First-principles data

## MgF2(110), ligand transfer F* + Sn(acac)2 → acac* + SnF(acac), which hands acac to a top Mg atom (originally bonded to 5 F), 1.58 nm² slab cell
RPBE//r2SCAN+rVV10 results
remark: not checked against measurements
lowest bound-state energy found, referenced to the separated reactants: -0.63 eV
reaction energy from the most strongly bound state found to the separated products: 0.45 eV

## hydroxylated (-111) surface of monoclinic HfO2, with 2.3 terminal and 2.3 bridging OH per nm², one impact of a neutral 25 eV Ar atom, incident along the normal, aimed at a point 0.1 Å from the highest Hf atom, on a line that passes 1.78 Å from O 0.7 Å below the top and 0.10 Å from Hf 1.7 Å below the top, slab at 0 K, depths below the host's highest atom, negative above it
r2SCAN molecular dynamics results
remark: the total energy wasn't well conserved; one trajectory, not a mean
projectile kinetic energy E_k at time 1.2 fs: 25.03 eV
projectile kinetic energy E_k at time 7.1 fs: 25.04 eV
projectile kinetic energy E_k at time 13 fs: 24.90 eV
projectile kinetic energy E_k at time 18.9 fs: 23.82 eV
projectile kinetic energy E_k at time 26.2 fs: 13.10 eV
projectile kinetic energy E_k at time 30.2 fs: 1.22 eV

## amorphous Ga-Zn oxide (Ga:Zn = 2:1), Ga atom (bonded to 4 O; to 5 O without the defect; 2.59 Å from the defect) at an O vacancy (charge +2; the missing O was bonded to 3 Ga; nearest metals Ga at 2.1 Å, Ga at 2.1 Å, Ga at 2.6 Å, Ga at 2.8 Å and Zn at 2.9 Å)
r2SCAN meta-GGA results
remark: not checked against measurements; a learned potential made the glass; without the cell's charged background, about 0.2 eV higher per unit of positive charge; with the core hole its sign may differ
initial-state gallium 1s core-electron binding energy minus its mean value in the film without defects: 0.15 eV
initial-state Ga 1s core-level binding energy shift relative to the same atom in the defect-free structure: 0.33 eV

## interstitial H near the interface of Al2O3 on cation-terminated In0.5Ga0.5As(001), 0.4 Å into the amorphous Al2O3 from interface 1, the upper cation-terminated (001) face of In0.5Ga0.5As against Al2O3, bonded to 1 O at charge +1, bonded to 1 In at charge -1, Fermi level at the VBM of In0.5Ga0.5As, against H2 molecules
HSE06 hybrid DFT results
remark: one site in one model; not checked against measurements
defect formation energy E_f for q = +1: -0.72 eV

## ordered AlSb0.75As0.25 in P-43m, La substituting for Al, ordered alloy
DD-RSH-CAM results
only stable charge state: 0.00 e

## V_O near the a-Al2O3/1L-WSe2 interface, site in the amorphous Al2O3 film, 2.1 Å off interface 1, CN = 3 (Al)
HSE06+D3(BJ) results
remark: one site in one model; one charge is only metastable; not converged with the cell's size; a lower structure may be missing; this method missed its lab check; includes rebonding
ε_vert(+1 → +2) − E_VBM(monolayer WSe2): -0.11 eV
E(q = +2, geometry of q = +1) − E(q = +2, relaxed geometry): 2.21 eV
mass-weighted displacement ΔQ between charge states +2 and +1: 12.1 amu^½ Å

## α-quartz silica in P3_221, P substituting for Si paired with a Si vacancy, total spin moment of 2 μB in the +1 charge state and 1 μB in the 0 charge state
HISS results
remark: such values missed their lab check
lattice relaxation energy in charge state +1, starting from the relaxed structure of charge state 0: 2.54 eV
lattice relaxation energy in charge state 0, starting from the relaxed structure of charge state +1: 4.67 eV

## H–Si(110) (one H on each surface Si), ordered monolayer of the alkyne C14H26 (Si-H* + R-C≡CH → Si-CH=CHR*, R = dodecyl), grafting density 4.79 molecules/nm², 2 per simulation cell
optB88-vdW on rev-vdW-DF2 geometries results
remark: not checked against measurements
average reaction energy per adsorbate (uncoated surface and gas as reference, negative = favourable): -3.34 eV

## amorphous ternary oxide containing indium and zinc in a mole ratio of 1 to 2, O atom (bonded to 2 In and 2 Zn; 3.40 Å from the defect) at interstitial H (charge -1; as a hydroxyl; nearest metals Zn at 2.5 Å, In at 2.8 Å, Zn at 2.9 Å, Zn at 3.1 Å and In at 3.1 Å)
r2SCAN meta-GGA results
remark: not checked against measurements; a learned potential made the glass; it may ionize in a larger cell; metals trap two of the electrons, and in HSE06 such forms are almost never as stable as charge +1; without the cell's charged background, about 0.2 eV higher per unit of positive charge; with the core hole its sign may differ
initial-state oxygen 1s core-electron binding energy minus its mean value in the film without defects: -0.02 eV
initial-state O 1s core-level binding energy shift relative to the same atom in the defect-free structure: 0.04 eV

## bare rutile TiO2(110), ordered monolayer of the alcohol C18H38O (R-OH → RO* + H*, R = octadecyl, H* on a surface anion), 2.61 molecules per nm², 1 per cell
rev-vdW-DF2 results
remark: this kind of calculation missed its lab check; sensitive to the slab's thickness
monolayer thickness (top atom of the uncoated surface to top atom of the molecules, excluding H): 11.3 Å

## hydrogen-terminated germanium (111) with one Ge-H bond per top-layer atom, etch step (*Ge)SiH(OH)2 + HCl(g) → *GeH + SiHCl(OH)2(g) (HCl breaking the last Si-Ge back bond), A_cell = 1.25 nm²
r2SCAN+rVV10 results
remark: not checked against measurements
adsorption energy E_ads before reaction (negative = exothermic): -0.34 eV
energy of the separated products relative to the separated reactants: -0.72 eV
reaction energy ΔE_r (free reactants to adsorbed products, desorption excluded): -0.95 eV
desorption energy of the gas-phase product: 0.23 eV

## the gas-phase insertion Mo((CH3)3CN)2Cl2 + SiF2 → Mo((CH3)3CN)2(SiClF2)Cl
r2SCAN-D4//ωB97X-D3(BJ) results
remark: the same calculation in ωB97M-V missed its lab check on transition metals' reaction enthalpies
heat of reaction ΔH at 298 K: -161.8 kJ mol⁻¹

## gas-phase dissociative ionization e⁻ + SbMe2Ph → SbMe2 + Ph⁺ + 2 e⁻
B2GP-PLYP-D3(BJ)//ωB97X-D3(BJ) results
remark: not checked against measurements
0 K thermochemical threshold energy: 11.19 eV

## amorphous ternary oxide containing indium and zinc in a mole ratio of 2 to 1, O atom (neighbours Zn at 1.97 Å (which has 4 O), Zn at 2.08 Å (4 O), In at 2.12 Å (5 O), In at 2.23 Å (6 O)), quenched sample no. 6, free of defects, convolved with a 1 eV broadening function, energies calibrated on the observed peak of ZnO
r2SCAN with a full core hole results
remark: such values missed their lab check; a learned potential made the glass
E_onset (O K-edge, σ = 0.25 Mb): 531.69 eV
centroid energy of the O K-edge absorption spectrum between 528 and 548 eV: 538.50 eV
X-ray absorption peak energy E_p (O K edge, 1st of 3 peaks): 534.0 eV
energy of the 2nd of 3 maxima in the oxygen K-edge X-ray absorption spectrum: 536.5 eV
photon energy at the 3rd of 3 O K-edge absorption maxima: 546.2 eV

## bixbyite scandium oxide, F substituting for O paired with an O vacancy, in the q = -1 charge state
r2SCAN meta-GGA results
remark: such values missed their lab check
defect-induced change in the 1s binding energy of one oxygen atom 4.2 Å from the center of the defect (initial-state model, relative to the perfect crystal): -0.24 eV
defect-induced change in the 1s binding energy of one oxygen atom 4.3 Å from the center of the defect (initial-state model, relative to the perfect crystal): -0.25 eV
defect-induced change in the 1s binding energy of one oxygen atom 5.2 Å from the center of the defect (initial-state model, relative to the perfect crystal): -0.35 eV

## amorphous In-Ga oxide (In:Ga = 1:2), O atom (neighbours Ga at 1.88 Å (which has 5 O), Ga at 2.08 Å (5 O), In at 2.17 Å (5 O), In at 2.34 Å (5 O); 1.56 Å from the defect) at an O vacancy (charge +2; the missing O was bonded to 2 In and 1 Ga; nearest metals Ga at 2.0 Å, In at 2.1 Å, In at 2.5 Å, In at 3.0 Å and In at 3.2 Å)
LAK on r2SCAN geometries results
remark: such values missed their lab check; a learned potential made the glass
electric quadrupole coupling constant C_Q of the O-17 nucleus: 1.49 MHz
quadrupolar asymmetry: 0.23

## hexagonal gallium nitride, Ca substituting for Ga paired with a F interstitial, charge state -1, C1 symmetry
r2SCAN meta-GGA results
defect bond length d_F-Ga (shortest): 2.013 Å
total spin magnetic moment: 1 Bohr magnetons

## third transition state in the aqueous cleavage of the Si-Ge bond of Si(OH)-Ge at a corner of a ten-atom cage cut from silicon and capped with H, as on a (111) face, with Si elsewhere (a cluster model of SiGe) by HF, 3 further explicit waters, etchant at 1 mol/L, associative path; at this point: H transfer
B3LYP-D4/C-PCM results
Si–Ge distance to the leaving group: 3.933 Å
modulus of the imaginary frequency ω_i: 1080 cm^-1

## amorphous ternary oxide containing indium and gallium in a mole ratio of 2 to 1, H atom (of a hydroxyl; nearest O at 0.967 and 2.19 Å; its O has In at 2.15 Å (which has 5 O), In at 2.30 Å (7 O), In at 2.56 Å (7 O)) at interstitial H (charge -1; as a hydroxyl; nearest metals In at 2.6 Å, In at 2.6 Å, Ga at 2.8 Å, Ga at 2.9 Å and In at 2.9 Å)
r2SCAN meta-GGA results
remark: such values missed their lab check, which had only other elements; a learned potential made the glass; it may ionize in a larger cell; metals trap two of the electrons, and in HSE06 such forms are almost never as stable as charge +1; includes a lasting rearrangement of the glass
²H NMR quadrupolar coupling parameter C_Q: 0.294 MHz
quadrupolar asymmetry: 0.04

## clean bixbyite Y2O3(111) surface, surface Y atom (bonded to 5 O, and to 2 F of the adsorbate; 0.8 Å below the adsorbate-free surface's top heavy atom) beside reacted MoF6 (split into F5Mo (on O and Y) and F (on Y)), 0.52 nm⁻² coverage
r2SCAN+rVV10 results
remark: other products may be lower
shortest Y–O bond: 2.14 Å
d_max(Y–O): 2.81 Å
length of the shortest yttrium–fluorine bond to the adsorbate: 2.38 Å
maximum bond length r_max(Y–F_ads): 2.42 Å

## the reaction Ir(CH2CHCH2)(CO)3* → Ir(CH2CHCH)(CO)3* + H* on Ir(111) precovered with 3.1 CH2CHCH2 per nm², 1.61 nm² cell
rev-vdW-DF2 results
remark: this method missed its lab check on clean surfaces' barriers; the barrier may be far too high, as the path may not begin at the reactant's lowest pose
E_TS − E(gas-phase reactant): -2.26 eV

## PtH(CH3)(cod)(g) + AlH3(g) → PtH2(cod)(g) + AlH2(CH3)(g), cod: 1,5-cyclooctadiene
transition-state theory with Eckart tunneling on ωB97M-V//ωB97X-D3(BJ) results
remark: not checked against measurements; in ωB97M-V at 300 °C it's limited by collisions, so only an upper bound; one step's saddle wasn't found in DFT; overstated, as the saddle lies below the reactants
log10 of the ratio of reaction rate to collision rate at 100 °C in the high-pressure limit: 0.0
log10 of the ratio of reaction rate to collision rate at 200 °C in the high-pressure limit: 0.0
log10 of the ratio of reaction rate to collision rate at 300 °C in the high-pressure limit: -0.2
log10 of the ratio of reaction rate to collision rate at 400 °C in the high-pressure limit: -0.5

## transition state of the gas-phase silylation NbH3Cp2 + Si2H6 → NbH2(SiH3)Cp2 + SiH4, singlet-state reaction
ωB97X-D3(BJ) results
Nb-H distance (breaking bond): 1.75 Å
Mayer bond order (MBO) of the Nb–H bond being broken: 0.65
breaking Si–Si bond length: 2.43 Å
breaking-bond Si-Si bond order (Mayer): 0.73
forming Nb–Si bond length: 3.05 Å
Mayer bond order of the incipient Nb···Si bond: 0.38

## amorphous ternary oxide containing indium and zinc in a mole ratio of 5 to 1, O atom (bonded to 3 In at 2.07 to 2.14 Å), sample 5, generated by quenching, no defect introduced
LAK on r2SCAN geometries results
remark: such values missed their lab check; a learned potential made the glass
electric quadrupole coupling constant C_Q of the O-17 nucleus: 3.64 MHz

## α-TeO2 in P41212, Sr on Te's site, with the pure elements as reservoirs
r2SCAN with HSE06 band edges results
remark: not converged with the cell's size; not checked against measurements
formation energy with the Fermi level at midgap: -4.56 eV
stable charge state q at midgap E_F: -2 e

## CsCl-type ruthenium aluminide, P substituting for Ru
RPBE results
remark: not checked against measurements
relaxation volume ΔV_rel: 2.6 Å^3
dE_f/dε for biaxial strain in the (001) plane, tension positive: -33 meV/%
strain derivative of the defect formation energy under uniaxial tension along [100]: -11 meV/%

## perovskite SrTiO3/CaTiO3 (110) superlattice, 1 and 3 cation planes in turn, stress-free, space group Pcc2, pseudocubic axes a ≤ b
r2SCAN+rVV10 results
remark: not checked against measurements; omits the quantum motion that keeps real SrTiO3 non-polar
mean Ti polar displacement along the a axis: 0.000 Å
average polar displacement of Ti along b: 0.000 Å
mean Ti polar displacement ⟨u_c⟩: 0.132 Å

## unfunctionalized Cu2O(111), ordered monolayer of the carboxylic acid C5H10O2 (R-COOH → RCOO* + H*, R = butyl, H* on a surface anion), grafting density 4.84 molecules/nm², 3 per simulation cell
rev-vdW-DF2 results
remark: this kind of calculation missed its lab check; such changes were mostly too negative; a non-stoichiometric surface may be more stable; not every molecule is bonded to the surface; protons moved, so the layer isn't quite the equation's product; includes a rearrangement of the surface
work function change upon coating (vacuum level shift, no band bending): -1.56 eV

## non-crystalline In–Ga–Zn oxide with [In]:[Ga]:[Zn] = 1:3:6, O atom (neighbours Ga at 1.82 Å (which has 3 O), Ga at 1.87 Å (4 O), Zn at 2.04 Å (4 O); 1.71 Å from the defect) at an O vacancy holding one H (charge 0; as H on metal; the missing O was bonded to 2 Ga and 1 Zn; nearest metals Ga at 1.7 Å, Zn at 2.0 Å, Ga at 2.3 Å, Zn at 3.2 Å and Ga at 3.3 Å)
r2SCAN meta-GGA results
remark: a learned potential made the glass; this form is never the stable one in HSE06
s-orbital spin population in the atom's PAW sphere: 0.003 electrons
p-orbital spin population in the atom's PAW sphere: 0.059 electrons

## reaction AlH3(N(CH3)3)* → AlH3* + N(CH3)3* on Al-terminated Al3Ta(110) precovered with 5.7 I per nm², slab cell with a surface area of 1.4 nm²
RPBE//rev-vdW-DF2 results
remark: the layer rearranges into a higher form than its reference, and a lower one may exist; an adsorbed state may be short-lived; the surface itself rearranges; only an estimate, as no saddle converged
reaction barrier measured from the adsorbed reactant: 0.88 eV

## amorphous ternary oxide containing indium and gallium in a mole ratio of 1 to 5, In atom (bonded to 5 O; 2.65 Å from the defect) at an O vacancy (charge 0; the missing O was bonded to 1 In and 2 Ga; nearest metals Ga at 1.3 Å, Ga at 1.4 Å, In at 2.6 Å, Ga at 3.3 Å and In at 3.7 Å)
r2SCAN meta-GGA results
remark: not checked against measurements; a learned potential made the glass; with the core hole its sign may differ
initial-state indium 1s core-electron binding energy minus its mean value in the film without defects: 0.27 eV
initial-state In 1s core-level binding energy shift relative to the same atom in the defect-free structure: 0.04 eV

## Si0.5Ge0.5(100) passivated with OH on the Si end and H on the Ge end of every dimer, switching sides from one dimer to the next in the row, surface O atom (bonded to H, and to Al of the adsorbate; accepting an H bond from O; 0.9 Å above the adsorbate-free surface's top heavy atom) beside reacted AlEt3 (split into C4H11AlO (with OH from the slab, with no bond to the surface) and C2H5 (on Si)), 0.82 nm⁻² coverage
PBEsol ΔSCF on r2SCAN+rVV10 geometries results
remark: its lab check passed, but had no case like this; one random arrangement of the alloy; other products may be lower
E_B(O 1s) (adsorbate-free surface E_vac = 0, calibrated to one experimental line): 536.35 eV